First-principles data

r2SCAN ΔSCF on r2SCAN+rVV10 geometries gives an I atom (bonded to Si of the surface) of reacted TiI4 (split into I3Ti (on Si) and I (on Si)) on Si(100)-p(2×2) (clean, buckled dimers) (coverage 0.85 × 10¹⁴ cm⁻²) (remark: not checked against measurements; other products may be lower) a core-level I 3d5/2 binding-energy shift (relative to I bonded to Ti in gaseous titanium tetraiodide) of -1.72 eV, an initial-state part of the I 3d5/2 shift (relative to I bonded to Ti in gaseous titanium tetraiodide) of -0.32 eV and a final-state (screening) part of the I 3d5/2 shift (relative to I bonded to Ti in gaseous titanium tetraiodide) of -1.40 eV.
PBEsol ΔSCF on r2SCAN+rVV10 geometries gives an I atom (bonded to Hf, and to 3 Mo of the surface) of intact adsorbed HfI4 on Mo(110), with half a layer of O in threefold hollows (2×1) (coverage 0.89 per nm²) (remark: not checked against measurements) a chemical shift of the iodine 3d5/2 binding energy relative to iodine bonded to hafnium in HfI$_{4}$ vapour, corrected by adding the work function of the adsorbate-free surface of -1.30 eV.
r2SCAN ΔSCF on r2SCAN+rVV10 geometries gives an I atom (in HfI3; bonded to Hf; one of 3 alike) of reacted HfI4 (split into HfI3 (on N) and I (on Si)) on a-Si$_{3}$N$_{4}$ with 4.3 NH$_{2}$ sites and 4.3 NH sites per nm² of surface (coverage 0.86 × 10¹⁴ cm⁻²) (remark: not checked against measurements; one small patch, and a learned potential made the glass; the surface is metastable, as it has a lower form; other products may be lower) a chemical shift ΔE$_{b}$ of the iodine 3d5/2 binding energy relative to iodine bonded to hafnium in HfI$_{4}$ vapour of -3.87 eV, an I 3d5/2 initial-state shift vs. Hf-bound I in HfI$_{4}$(g) of -2.89 eV and a final-state effect on the I 3d5/2 core-electron binding energy shift from I bonded to Hf in gaseous HfI$_{4}$ of -0.98 eV.
RPBE ΔSCF on r2SCAN+rVV10 geometries gives an I atom (bonded to Hf) of intact adsorbed HfI4 on Ru(0001)-p(2×2)-O (θ = 1/4, hcp sites) (coverage 0.99 × 10¹⁴ cm⁻²) (remark: not checked against measurements; partly dissociated, with a bond stretched by over 18%; a bond of the surface opens) a chemical shift of the iodine 3d5/2 binding energy relative to iodine bonded to hafnium in HfI$_{4}$ vapour, corrected by adding the work function of the adsorbate-free surface of -1.94 eV.
PBEsol ΔSCF on r2SCAN+rVV10 geometries gives an I atom (bonded to Co and Si of the surface; one of 2 alike) of reacted SiH2I2 (split into SiH2 (on Co and Si) and 2 × I (on Co and Si)) on bare CoSi2(111), ending in a Si-Co-Si trilayer (coverage 0.91 per nm²) (remark: not checked against measurements; other products may be lower) a chemical shift of the iodine 3d5/2 binding energy relative to iodine bonded to silicon in SiH$_{2}$I$_{2}$ vapour, corrected by adding the work function of the adsorbate-free surface of -1.96 eV.
RPBE ΔSCF on r2SCAN+rVV10 geometries gives an I atom (in H2ISi; bonded to Si, and to 3 Cu of the surface) of reacted SiH2I2 (split into H2ISi (on Cu) and I (on Cu)) on bare Cu(111) surface (coverage 1.14 × 10¹⁴ cm⁻²) (remark: not checked against measurements; other products may be lower) a chemical shift of the iodine 3d5/2 binding energy relative to iodine bonded to silicon in SiH$_{2}$I$_{2}$ vapour, corrected by adding the work function of the adsorbate-free surface of -2.12 eV.
PBEsol ΔSCF on r2SCAN+rVV10 geometries predicts that an I atom (in HfI3; bonded to Hf; one of 3 alike) of reacted HfI4 (split into HfI3 (on O) and I (on Si)) on amorphous SiO2 with 4.1 Si-CH3 per nm² (coverage 0.69 per nm²) (remark: not checked against measurements; one small patch, and a learned potential made the glass; other products may be lower) has a chemical shift ΔE$_{b}$ of the iodine 3d5/2 binding energy relative to iodine bonded to hafnium in HfI$_{4}$ vapour of -1.26 eV.
r2SCAN ΔSCF on r2SCAN+rVV10 geometries gives an I atom (bonded to C, and to Hf of the surface) of intact adsorbed EtI on hydroxylated monoclinic HfO2(-111), with 2.3 terminal OH and 2.3 bridging OH per nm² (coverage 0.76 per nm²) (remark: not checked against measurements) a core-level I 3d5/2 binding-energy shift (relative to I bonded to C in gaseous EtI) of -0.34 eV, an initial-state part of the I 3d5/2 shift (relative to I bonded to C in gaseous EtI) of 0.99 eV and a final-state (screening) part of the I 3d5/2 shift (relative to I bonded to C in gaseous EtI) of -1.33 eV.
PBEsol ΔSCF on r2SCAN+rVV10 geometries gives an I atom (bonded to 2 Ni and 2 Al of the surface) of reacted TiI4 (split into I3Ti (on Ni) and I (on Al and Ni)) on clean (110) surface of NiAl (coverage 1.08 × 10¹⁴ cm⁻²) (remark: not checked against measurements; other products may be lower) a core-level I 3d5/2 binding-energy shift (relative to I bonded to Ti in gaseous titanium tetraiodide, after adding the adsorbate-free surface's work function) of -1.40 eV.
r2SCAN ΔSCF on r2SCAN+rVV10 geometries predicts that an I atom (bonded to Hf, and to 2 Ir of the surface; one of 2 alike) of intact adsorbed HfI4 on Ir(111), with a quarter layer of O in fcc hollows (2×2) (coverage 0.98 per nm²) (remark: not checked against measurements; partly dissociated, with a bond stretched by over 18%; at best metastable, as a reacted form is lower; a bond of the surface opens) has a chemical shift of the iodine 3d5/2 binding energy relative to iodine bonded to hafnium in HfI$_{4}$ vapour, corrected by adding the work function of the adsorbate-free surface of -1.20 eV, a ΔBE_initial(I 3d5/2) vs. I bonded to Hf in HfI$_{4}$(g), with Φ of the adsorbate-free surface added of 1.59 eV and a final-state component ΔE$_{final}$ of the I 3d5/2 shift from I bonded to Hf in HfI$_{4}$ gas, after addition of the work function of the surface without adsorbate of -2.79 eV.
PBEsol ΔSCF on r2SCAN+rVV10 geometries gives an I atom (in ISi; bonded to Si) of reacted SiI4 (split into ISi (on Ru) and 3 × I (on Ru)) on clean (110) surface of RuAl (coverage 1.00 × 10¹⁴ cm⁻²) (remark: not checked against measurements; other products may be lower; a charge-transfer final state, so the main line may lie higher) a chemical shift of the iodine 3d5/2 binding energy relative to iodine bonded to silicon in SiI$_{4}$ vapour, corrected by adding the work function of the adsorbate-free surface of -2.05 eV.
r2SCAN ΔSCF on r2SCAN+rVV10 geometries gives an I atom (bonded to Al of the surface) of reacted HfI4 (split into HfI3 (on Al and O) and I (on Al)) on bare, unpassivated (0001) surface of the α polymorph of Al$_{2}$O$_{3}$ (coverage 0.73 × 10¹⁴ cm⁻²) (remark: not checked against measurements; other products may be lower) a chemical shift ΔE$_{b}$ of the iodine 3d5/2 binding energy relative to iodine bonded to hafnium in HfI$_{4}$ vapour of -2.66 eV, an I 3d5/2 initial-state shift vs. Hf-bound I in HfI$_{4}$(g) of -2.27 eV and a final-state effect on the I 3d5/2 core-electron binding energy shift from I bonded to Hf in gaseous HfI$_{4}$ of -0.39 eV.